First-principles data

compound, space group, method, bulk modulus [GPa]
Sr3Cu2Fe2O5S2, I4/mmm, DFT (r2SCAN), 105
Ba6CuAg, P-31c, DFT (r2SCAN), 11
Zr2SbS, R3m, DFT (r2SCAN), 119
Mg5Pd6Pt, Immm, DFT (r2SCAN), 121
BaS4O13, C2/c, DFT (r2SCAN), 22
Y2CrPt4Ge3, P-4m2, DFT (r2SCAN), 141
La6CTe5, C2/m, r2SCAN+rVV10, 60
Ta7Mo, C2/m, DFT (r2SCAN), 209
YAlIrO6, P-31c, DFT (r2SCAN), 169
BaSr8As6, R-3, r2SCAN+rVV10, 27
Ca8GaGe2, C2/m, DFT (r2SCAN), 28
CsAuCl4, C2/c, r2SCAN+rVV10, 14